Simulation summary

an SnS-type monolayer of GeSe, at +4% strain along the armchair axis with the other axis held, in a form with the polar displacement turned along the zigzag axis, on the polar form's lattice by GGA-PBEsol (remark: not checked against measurements) => energy relative to the polar phase 84.87 meV per 4-atom cell